Calculations on a Zn atom (bonded to 4 O; to 5 O without the defect; 2.55 Å from the defect) at an O vacancy (charge +2; the missing O was bonded to 1 Ga and 3 Zn; nearest metals Zn at 2.3 Å, Zn at 2.5 Å, Zn at 2.6 Å, Ga at 2.8 Å and Zn at 3.2 Å) in a-InGaZnO (In:Ga:Zn = 1:3:6) with HSE06 on r2SCAN geometries (remark: such values missed their lab check; a learned potential made the glass; includes a lasting rearrangement of the glass) yield a ⁶⁷Zn quadrupolar coupling constant C_Q of 26.1 MHz.